Computed values

Sn3PbS4 in Pm-3m by MS2 (remark: doubtful: it includes the strain energy of another functional's geometry) => energy relative to the composition-weighted average of PbS and SnS in their Fm-3m forms 5.655 meV atom⁻¹
Pb3S4Sn in Pm-3m by DFT-r2SCAN (remark: doubtful: the cell and its end members may not have kept one structure) => energy relative to the composition-weighted average of PbS and SnS in their Fm-3m forms 5.894 meV atom⁻¹